## ordered Cs0.5Na0.5ZnP in P4mm, tetragonal
B3PW91 results
computed band gap E_g: 1.6 eV

## Na2TlNbO4 in I-42m
DD-RSH-CAM results
computed band gap E_g: 5.8 eV

## HfRb2Br6 in I4/m, tetragonal
hybrid DFT (HSE06) results
computed band gap E_g: 4.4 eV

## Ga5Al2P3Sb4 in R3m
r²SCAN+SOC results
computed band gap E_g: 0.0 eV

## ZrS2 in Pbca, orthorhombic
revM06 results
computed band gap E_g: 3.4 eV
lab value: ZrS2 (P-3m1): band gap = 1.68 eV (n-type)

## WY6O12 in R-3, rhombohedral, +1.5% biaxial strain in the (11-20) plane
mBJ results
computed band gap E_g: 4.0 eV

## ordered LaAg3Al0.5Ga1.5 in P-6m2, hexagonal
DFT (r2SCAN) results
computed band gap E_g: 0.0 eV

## Al5PBi2Sb2 in R3m, rhombohedral, +1.6% biaxial strain in the (0001) plane, other dimensions held
DFT (PBEsol) results
computed band gap E_g: 0.0 eV

## Cd5HgS3Se3 in P3m1, trigonal
WC results
computed band gap E_g: 0.4 eV

## TaBiSr2O6 in C2/m, monoclinic
HSEsol results
computed band gap E_g: 3.3 eV

## ordered Mg0.75Hg0.25Te in P-43m, cubic, +3% uniaxial strain along [001]
hybrid DFT (HSE06) results
computed band gap E_g: 1.9 eV

## V2ScYO8 in I-4, tetragonal, -0.75% biaxial strain in the (001) plane
hybrid DFT (HSE06) results
computed band gap E_g: 4.1 eV

## OsRb2O2F4 in C2/m, monoclinic
DFT (LDA) results
computed band gap E_g: 1.1 eV

## IrNaTe2 in P63/mmc, hexagonal
DFT (r2SCAN) results
computed band gap E_g: 0.7 eV

## BaAg3Si in I4mm
DFT (r2SCAN) results
computed band gap E_g: 0.0 eV

## cubic ZnS, -2% biaxial strain in the (111) plane
hybrid DFT (HSE06) results
computed band gap E_g: 3.4 eV
lab value: unstrained ZnS (β, F-43m): band gap = 3.54 eV (300 K)

## ZnTe in F-43m, +1.5% uniaxial strain along [111]
hybrid DFT (HSE06) results
computed band gap E_g: 2.2 eV
lab value: unstrained ZnTe (F-43m): band gap = 2.3 eV (300 K)

## ordered Sr0.75Ca0.25Se2 in P2, monoclinic, +2.4% uniaxial strain along [001], other dimensions held
DFT (PBEsol) results
computed band gap E_g: 0.4 eV

## Pt8AgAu in P2/m
DFT (PBEsol) results
computed band gap E_g: 0.0 eV

## ZnBe3Se4 in P-43m, cubic
AM05 results
computed band gap E_g: 2.6 eV

## Mg2SrN2 in P-3m1, trigonal, +1% biaxial strain in the (0001) plane
r²SCAN0 results
computed band gap E_g: 4.0 eV

## MgSnO3 in Pnma
r²SCAN0+SOC results
computed band gap E_g: 5.5 eV
lab value: MgSnO3 (phase not stated): optical gap = 3.38 eV (film, direct allowed, spray-deposited from 1:1 Mg:Sn solution, annealed at 500 C, Tauc plot)

## Ga4Li5 in P-3m1, trigonal
AM05 results
computed band gap E_g: 0.0 eV

## VMoCr2N4 in P3m1, trigonal
DFT (LDA) results
computed band gap E_g: 0.0 eV

## CuAl2AsS2 in I-4m2
DFT (PBEsol) results
computed band gap E_g: 0.8 eV

## ordered In0.5Ga0.5Se in P3m1, trigonal
DD-PBE0 results
computed band gap E_g: 1.4 eV

## SnIn2Cu2 in P-3m1, trigonal, on the lattice of Rh2In2Sn
hybrid DFT (HSE06) results
computed band gap E_g: 0.0 eV

## Zn2La2AsSbO2 in P4mm, tetragonal
hybrid DFT (HSE06) results
computed band gap E_g: 0.9 eV

## LiRh2Zr in P4/mmm, tetragonal
HSE12s results
computed band gap E_g: 0.0 eV

## ordered MgS0.25Se0.25Te0.5 in P3m1, trigonal
HSE12 results
computed band gap E_g: 2.9 eV

## ordered CdBeS0.5Te1.5 in P3m1, trigonal
hybrid DFT (HSE06) results
computed band gap E_g: 1.2 eV

## CsSeO4 in P-1, triclinic
DFT (PBEsol) results
computed band gap E_g: 3.4 eV